At the HSE06 level, SrBAsO5 (P31, No. 144) shows a calculated bandgap energy of 5.81 eV. At the r2SCAN level, LiTbSe2 (R-3m, No. 166) shows a density of 5.76 g cm⁻³ and an energy above the convex hull of competing phases of -50 meV atom⁻¹. At the r2SCAN+rVV10 level, Ba2SnTe3 (C2/c, No. 15) shows a bulk modulus B of 32 GPa. According to r2SCAN, ScZr5N6 (C2/m) has a phonon-limited resistivity at 300 K along the most conductive direction (r2SCAN) of 15.98 uOhm cm. According to r2SCAN, for the best-conducting or the mean polarisation, ScNb2C3 (Pnma, No. 62) (remark: above a zero of ε1 at 1.32 eV that is too damped to count) has a lowest plasmon energy for the most conductive or the average polarisation of 21.91 eV. According to DD-r2SCANH, CaP (P-62m) has a DD-r2SCANH minimum direct gap minus fundamental gap of 0.76 eV. At the HSE06 level, MgZr(BO3)2 (R-3, No. 148) (temperature: 300) shows a κ_ph at 300 K along the most thermally conductive direction, from the BTE at the HSE06 level of 9.56 W/(m K), a directionally averaged lattice thermal conductivity κ_L of the isotopically pure crystal at 300 K from the HSE06 phonon BTE of 8.99 W/(m K), a four-phonon scattering fraction for heat-carrying phonons at 300 K (BTE, HSE06) of 4.5 %, a Λ_50 at 300 K (phonon BTE, HSE06) of 28.4 nm, an a-axis lattice thermal conductivity at 300 K (BTE, HSE06) of 9.56 W/(m K) and a lattice contribution to the thermal conductivity along b at 300 K (Boltzmann transport, HSE06 hybrid functional) of 9.56 W/(m K). According to r2SCAN, Zn5TeSe4 (I-4m2, No. 119) has a density of 5.37 g cm⁻³, an energy above the convex hull of competing phases of 15 meV atom⁻¹ and a cohesive energy of 2.75 eV/atom. According to r2SCAN, Mn3CoB4 (Pm, No. 6) has a formation energy of -0.39 eV/atom. According to PBE0, Sr2La2O5 (Cmce, No. 64) has a calculated bandgap energy of 5.69 eV. At the an optimally tuned hybrid (PBE-based) level, half-Heusler ThPtSn shows a tuned percentage of short-range HF exchange of 10.3 % and a Wannier function spread (tuning orbital) of 6.56 Å². According to r2SCAN, a (110) slab of NaSrHfSbO6 (F-43m, No. 216) has an ionization potential (IP) of 6.70 eV.